Computed values

alpha-CuV2O6 (P-1), temperature: 300 by Boltzmann equation in PET-OMat, on a structure that the potential relaxed and DFT didn't (remark: without scattering by spins) -> isotropic average of the lattice thermal conductivity κl at room temperature from MLP-based BTE calculations 3.94 W/m·K, largest eigenvalue of the κl tensor at room temperature (MLIP + BTE) 5.46 W/m·K, lattice contribution to the thermal conductivity at room temperature, minimized over direction (Boltzmann equation, ML interatomic potential) 2.24 W/m·K, ratio of maximum to minimum directional lattice thermal conductivity at room temperature from the Boltzmann transport equation with a machine learning interatomic potential 2.44, isotopically pure mean κL at room temperature (MLIP, BTE) 3.95 W/m·K, 300 K lattice thermal conductivity (LTC) along a from the Peierls–Boltzmann equation using a machine-learned potential 5.16 W/m·K
FeTi2O5 (Cmcm), temperature: 300 by Boltzmann equation in PET-OMat, on a structure that the potential relaxed and DFT didn't (remark: without scattering by spins) -> isotropic average of the lattice thermal conductivity κl at room temperature from MLP-based BTE calculations 4.97 W/m·K, largest eigenvalue of the κl tensor at room temperature (MLIP + BTE) 6.07 W/m·K, lattice contribution to the thermal conductivity at room temperature, minimized over direction (Boltzmann equation, ML interatomic potential) 4.37 W/m·K, ratio of maximum to minimum directional lattice thermal conductivity at room temperature from the Boltzmann transport equation with a machine learning interatomic potential 1.39, isotopically pure mean κL at room temperature (MLIP, BTE) 4.98 W/m·K, 300 K lattice thermal conductivity (LTC) along a from the Peierls–Boltzmann equation using a machine-learned potential 6.07 W/m·K
CuGeAsTe (No. 29), temperature: 300 by Boltzmann equation in PET-MAD, on a structure that the potential relaxed and DFT didn't (remark: without scattering by electrons) -> isotropic average of the lattice thermal conductivity κl at room temperature from MLP-based BTE calculations 6.28 W/m·K, largest eigenvalue of the κl tensor at room temperature (MLIP + BTE) 6.88 W/m·K, lattice contribution to the thermal conductivity at room temperature, minimized over direction (Boltzmann equation, ML interatomic potential) 5.86 W/m·K, ratio of maximum to minimum directional lattice thermal conductivity at room temperature from the Boltzmann transport equation with a machine learning interatomic potential 1.17, isotopically pure mean κL at room temperature (MLIP, BTE) 6.39 W/m·K, 300 K lattice thermal conductivity (LTC) along a from the Peierls–Boltzmann equation using a machine-learned potential 6.08 W/m·K
SrTiTeO6 (P312), temperature: 300 by Boltzmann equation in PET-MAD, on a structure that the potential relaxed and DFT didn't -> isotropic average of the lattice thermal conductivity κl at room temperature from MLP-based BTE calculations 6.07 W/m·K, largest eigenvalue of the κl tensor at room temperature (MLIP + BTE) 7.15 W/m·K, lattice contribution to the thermal conductivity at room temperature, minimized over direction (Boltzmann equation, ML interatomic potential) 3.92 W/m·K, ratio of maximum to minimum directional lattice thermal conductivity at room temperature from the Boltzmann transport equation with a machine learning interatomic potential 1.83, isotopically pure mean κL at room temperature (MLIP, BTE) 6.13 W/m·K, mean relative phonon linewidth at room temperature (BTE, machine-learning potential) 1.60 %